DFT results

compound  case  method  remark  result
gaseous Mo(NH2)5  -  PBE0-D3(BJ)  -  shortest Mo-N distance (centre to ligand) 1.936 Å; longest Mo-N distance (centre to ligand) 1.976 Å; intrinsic atomic orbital charge on the central Mo 1.59 e; Bader charge on the central Mo 2.40 e
sulfur at the asymmetric Σ9 (111)/(-1-15)[1-10] tilt boundary in face-centered cubic copper  areal solute density 1/1.00 nm⁻²  PBEsol  only its sign in r2SCAN was checked against measurements  Rice-Wang change in the work of separation per solute atom (negative if embrittling) (solute at its most stable site on either fracture surface) -2.01 eV